BiRuSe in No. 14 by r2SCAN + SOC => r2SCAN band gap with spin-orbit coupling 0.45 eV
InBrCl2 in P-1 by r2SCAN + SOC => r2SCAN band gap with spin-orbit coupling 3.65 eV
YAg2ScSe4 in No. 10 by r2SCAN + SOC => r2SCAN band gap with spin-orbit coupling 1.38 eV
GeAs4S8 in F-43m by r2SCAN + SOC => r2SCAN band gap with spin-orbit coupling 1.02 eV
NaAg2F3 in Pmmn by r2SCAN + SOC => r2SCAN band gap with spin-orbit coupling 0.78 eV
NaTl2InBr6 in No. 148 by r2SCAN + SOC => r2SCAN band gap with spin-orbit coupling 2.76 eV
ordered Ac2Se0.5S2.5 in No. 71 by r2SCAN + SOC => r2SCAN band gap with spin-orbit coupling 1.46 eV
SrZrV2O8 in No. 12 by r2SCAN + SOC => r2SCAN band gap with spin-orbit coupling 3.37 eV
N2O4 in No. 2 by r2SCAN + SOC => r2SCAN band gap with spin-orbit coupling 2.77 eV
Rb2Al2O(AsO4)2 in P-1 by r2SCAN + SOC => r2SCAN band gap with spin-orbit coupling 4.66 eV
Mg(HSeO3)2 in No. 14 by r2SCAN + SOC => r2SCAN band gap with spin-orbit coupling 4.88 eV
Fr2LuAgBr6 in No. 225 by r2SCAN + SOC => r2SCAN band gap with spin-orbit coupling 3.50 eV
BaGe3Se4 in No. 6 by r2SCAN + SOC => r2SCAN band gap with spin-orbit coupling 0.75 eV
C5H5N3OS in No. 14 by r2SCAN + SOC => r2SCAN band gap with spin-orbit coupling 3.30 eV
PSe in No. 12 by r2SCAN + SOC => r2SCAN band gap with spin-orbit coupling 1.27 eV
K3ThF7 in No. 8 by r2SCAN + SOC => r2SCAN band gap with spin-orbit coupling 6.62 eV
Hf2Ru3Sb2 in No. 160 by r2SCAN + SOC => r2SCAN band gap with spin-orbit coupling 0.68 eV
K2MgBr2Cl2 in I4/mmm by r2SCAN + SOC => r2SCAN band gap with spin-orbit coupling 5.21 eV
K4Ce3S8 in No. 166 by r2SCAN + SOC => r2SCAN band gap with spin-orbit coupling 1.11 eV
PON in Cc by r2SCAN + SOC => r2SCAN band gap with spin-orbit coupling 5.77 eV
Li2SnF6 in No. 162 by r2SCAN + SOC => r2SCAN band gap with spin-orbit coupling 6.33 eV
ordered Sr1.5Ca0.5TcN3 in No. 164 by r2SCAN + SOC => r2SCAN band gap with spin-orbit coupling 1.33 eV
C30H8F10N4 in No. 2 by r2SCAN + SOC => r2SCAN band gap with spin-orbit coupling 1.33 eV
C12H14O2S in No. 2 by r2SCAN + SOC => r2SCAN band gap with spin-orbit coupling 3.67 eV
K2CeSc2S6 in C2/m by r2SCAN + SOC => r2SCAN band gap with spin-orbit coupling 1.33 eV
Lu2O3 in No. 206 by r2SCAN + SOC => r2SCAN band gap with spin-orbit coupling 3.89 eV; vs expt.: band gap = 5.5 eV
SrMgPH in R-3m by r2SCAN + SOC => r2SCAN band gap with spin-orbit coupling 1.84 eV
AcHAt2 in No. 160 by r2SCAN + SOC => r2SCAN band gap with spin-orbit coupling 2.85 eV
Ba2IrH5 in I4mm by r2SCAN + SOC => r2SCAN band gap with spin-orbit coupling 0.44 eV
NaPF6 in Fm-3m by r2SCAN + SOC => r2SCAN band gap with spin-orbit coupling 8.39 eV
C26H30Cl2F2N4O2Pd in P-1 by r2SCAN + SOC => r2SCAN band gap with spin-orbit coupling 2.69 eV
RbPtPaTe3 in No. 63 by r2SCAN + SOC => r2SCAN band gap with spin-orbit coupling 0.23 eV